Calculated properties

wurtzite GaN (P63mc), Cd on Ga's site next to S on N's site, charge +1, spin 1/2, about C1 symmetry, nucleus: Ga with 4 N at 1.92 to 1.96 Å, 5.21 Å from the atom with the most spin by DFT-HSE06 → ⁶⁹Ga quadrupole coupling constant -6.86 MHz, η 0.89, atomic spin population (Voronoi partitioning) 0.002 electrons, N_s↑ − N_s↓ in the atom's PAW sphere -0.001 electrons, p contribution to the site's PAW-sphere spin magnetisation 0.002 electrons, integrated d spin density inside the atomic PAW sphere 0.004 electrons